[r2SCAN+rVV10] (001) ordered Ba0.25Ca0.75Te0.5Se0.5 surface [P4/nmm, #129]: specific surface energy = 0.38 J/m²
[DFT-r2SCAN] Co8Si [I4/mmm], (211) surface: specific surface energy = 2.42 J/m²
[DFT-r2SCAN] (310) Na3BiO3 surface [I-43m, #217]: specific surface energy = 0.40 J/m²
[DFT-r2SCAN] Gd8AgGa7O24 [P21/c], (011) surface: specific surface energy = 1.36 J/m²
[DFT-r2SCAN] (100) L12 NbRh3 surface: specific surface energy = 2.81 J/m²
[DFT-r2SCAN] LaY3N4 [Pmn21], (120) surface: specific surface energy = 1.06 J/m²
[DFT-r2SCAN] (101) orthorhombic tungsten dioxide surface: specific surface energy = 1.75 J/m²
[DFT-r2SCAN] (101) NdCu3Ni4O12 surface [Immm, #71]: specific surface energy = 1.26 J/m²
[DFT-r2SCAN] (0001) ScHf6Sn2N6 surface [R-3m, #166]: specific surface energy = 0.35 J/m²
[DFT-r2SCAN] (100) La3BC2N surface [Cmcm, #63]: specific surface energy = 0.78 J/m²
[DFT-r2SCAN] (110) RaTaO3 surface [Pm-3m, #221]: specific surface energy = 1.26 J/m²
[r2SCAN+rVV10] (001) Pd8Au7In3 surface [Cmmm, #65]: specific surface energy = 1.62 J/m²
[DFT-r2SCAN] (101) La8Pd9Se12 surface [I-42d, #122] (remark: may be polar): specific surface energy = 0.68 J/m²
[r2SCAN+U] NiAl2TiO6 [R3], (0001) surface (remark: may be polar): specific surface energy = 1.68 J/m²
[DFT-r2SCAN] (01-1) TiV47Ga15BC16 surface [P1, #1]: specific surface energy = 2.51 J/m²
[DFT-r2SCAN] (10-10) Sc3Ti2Ge3 surface [P63/mcm, #193]: specific surface energy = 1.62 J/m²